zinc-blende CdTe (F4̄3m, no. 216), pair made of a vacancy on the cadmium sublattice and a fluorine atom occupying a tellurium lattice site, Cs geometry, charge q = -1 | HSE06 at r2SCAN's lattice | mean F–Cd distance over 2 neighbors of the defect F atom in a 64-site cell with one k-point: 2.212 Å